Computed values

[DEVSIM, from AMSET on HSE06's bands] InS (space group Pnnm), carriers: holes, level: amset-hse06, length: 16, thickness: 5, oxide: 1, gates: 2, supply: 0.7, off: -8: PMOS drive current = 687 μA/μm
[DEVSIM, from full matrix elements in PBEsol, on HSE06's bands] wurtzite Ge0.5Si0.5, carriers: holes, level: full, length: 16, thickness: 5, oxide: 1, gates: 2, supply: 0.7, off: -8 (remark: with a gap too narrow to bar tunnelling): PMOS drive current = 1204 μA/μm